TASK run on GaAl4P5 (I-4m2), on the lattice of GaAl4As5 finished: calculated band gap = 2.68 eV
hybrid DFT (HSE06) run on PoGa2Te4 (I4/m) finished: calculated band gap = 1.74 eV
optB86b-vdW run on SiSTe (R-3m), +1.5% biaxial strain in the (0001) plane, other dimensions held finished: calculated band gap = 0.00 eV
vdW-DF2 run on Se (P3121), +1.5% shear strain between [11-20] and [0001] finished: calculated band gap = 0.61 eV; vs observed: unstrained Se (hexagonal, P3121): band gap = 1.74 eV (300 K)
PBEsol+DMFT run on Nb2Mo2CN2 (Imm2) finished: calculated band gap = 0.00 eV
hybrid DFT (HSE06) run on LiFeBr4 (I-4) finished: calculated band gap = 3.08 eV
DD-RSH-CAM run on Fr2AgAsCl6 (Fm-3m), -2.4% biaxial strain in the (001) plane finished: calculated band gap = 2.82 eV
DFT (PBEsol) run on Ta3TiRh4 (I4/mmm) finished: calculated band gap = 0.00 eV
HSE03 run on Nb2Ni3Co (R-3m) finished: calculated band gap = 0.00 eV
optB88-vdW run on Sr2GeSiN4 (I-4) finished: calculated band gap = 3.27 eV
DFT (PBEsol) run on Zr2InGa (P4/mmm) finished: calculated band gap = 0.00 eV
MS0 run on PbSiN2 (I-42d) finished: calculated band gap = 0.35 eV